Calculated properties

We ran r²SCAN on Mg$_3$Ni$_2$Ir$_3$B (P$\bar{6}$2m) and found that its net moment is 0.2 μB per atom.
We ran r²SCAN on AuTeO$_4$ (P2$_1$/c) and found that its net moment is 0.0 μB per atom.
We ran r²SCAN on La$_{12}$Co$_6$Zn (Im$\bar{3}$) and found that its net moment is 0.0 μB per atom.
We ran r2SCAN+rVV10 on AgPuCl$_6$ (R$\bar{3}$) and found that its net moment is 0.4 μB per atom.